Hf-Pt-In compound HfPtIn<sub>5</sub> (P4/mmm, No. 123) by DFT-r2SCAN -> bulk elastic modulus 91 GPa
Mg-Ag-Al compound Mg<sub>3</sub>Ag<sub>4</sub>Al (I4/mmm, No. 139) by PET-MAD-S 1.6 (machine-learned potential) -> bulk elastic modulus 75 GPa
strontium barium arsenide SrBaAs (I4/mmm, No. 139) by PET-OMat-S (machine-learned potential) -> bulk elastic modulus 25 GPa
Ni2CuAl (P2/m) by MACE-MPA-0 (machine-learned potential) -> bulk elastic modulus 155 GPa
lead cadmium tin telluride PbCdSn<sub>2</sub>Te<sub>4</sub> (Imma, No. 74) by PET-OMat-S (machine-learned potential) -> bulk elastic modulus 40 GPa
tin indium selenide SnIn<sub>4</sub>Se<sub>7</sub> (P-3m1, No. 164) by rev-vdW-DF2 -> bulk elastic modulus 38 GPa
Ba2Se3 (P-1) by DFT-PBEsol -> bulk elastic modulus 37 GPa
Mg2CuAlSe4 (I-42m) by PET-OMat-S (machine-learned potential) -> bulk elastic modulus 54 GPa